Simulation summary

silver tin phosphide (AgSnP) [No. 160] by DFT-PBEsol (remark: without LO-TO splitting) => highest Γ-point phonon frequency 388 cm^-1
barium trisulfide (BaS3) [No. 41] by PBEsol+D3 (remark: without LO-TO splitting) => highest Γ-point phonon frequency 463 cm^-1
intermetallic Au2Cd3 [No. 164] by PET-OMat-S (machine-learned potential) (remark: without LO-TO splitting) => highest Γ-point phonon frequency 141 cm^-1
cesium silver gold oxide (Cs6AgAuO2) [No. 187] by AM05 (remark: without LO-TO splitting) => highest Γ-point phonon frequency 317 cm^-1
PdNiAuIn [Pmmm], -1% biaxial strain in the (001) plane by DFT-HSE06 (remark: without LO-TO splitting) => highest Γ-point phonon frequency 201 cm^-1
zinc mercury sulfide (ZnHgS2) [No. 156], same cell size and shape as ZnHgSe2 by Stillinger-Weber (force field) (remark: without LO-TO splitting) => highest Γ-point phonon frequency 391 cm^-1
potassium dichloroiodate (KICl2) [No. 194] by PET-OMAD-S (machine-learned potential) (remark: without LO-TO splitting) => highest Γ-point phonon frequency 288 cm^-1
calcium metagermanate (CaGeO3) [No. 221], same cell size and shape as CaSiO3 by DFT-PBEsol (remark: without LO-TO splitting) => highest Γ-point phonon frequency 917 cm^-1
Ga9NAs8 [P31m], +2.4% biaxial strain in the (10-10) plane, other dimensions held by DFT-r2SCAN (remark: doubtful: differences from other cells or methods may come from unequal k-meshes, smearings or other settings; without LO-TO splitting) => highest Γ-point phonon frequency 441 cm^-1
zirconium indium boride (Zr2InB2) [No. 65] by DFT-PBEsol (remark: without LO-TO splitting) => highest Γ-point phonon frequency 933 cm^-1
strontium dialuminate (SrAl4O7) [No. 15], (001) biaxial strain, ε = -1% by DFT-PBEsol (remark: without LO-TO splitting) => highest Γ-point phonon frequency 948 cm^-1
tin lead silicide (Sn5Pb4Si3) [No. 156], same cell size and shape as Sn5Ge4Si3 by PET-MAD-S 1.6 (machine-learned potential) (remark: without LO-TO splitting) => highest Γ-point phonon frequency 393 cm^-1